Computed values

CsRbPbSi (I41/a) by DFT (r2SCAN) => shear modulus of elasticity 7 GPa, Young modulus 18 GPa
copper(I) dicyanamide (CuC$_{2}$N$_{3}$) (Cmcm, no. 63) by r2SCAN+rVV10 => volume-normalized sum of IR mode intensities from 1800 to 2500 cm⁻¹ 48.53 km/mol per Å³
hafnium carbodiimide (Hf(CN$_{2}$)$_{2}$) (P2$_{1}$/c, no. 14) by DD-r2SCANH with spin-orbit coupling => minimum direct energy gap less the fundamental gap with the dielectric-dependent hybrid DD-r²SCANH 0.16 eV
Y$_{4}$InS$_{3}$ (Pm$\bar{3}$m, no. 221) by DFT (r2SCAN) => resistivity ρ at 300 K 29.8 μΩ·cm